Q: What does PBEsol0 give for Ta$_{2}$AsPO$_{10}$ (C2, no. 5) (remark: doubtful: it includes the strain energy of another functional's geometry)?
A: The energy of mixing from TaPO5 and TaAsO5 in the C2/c structure is 4.258 meV/atom.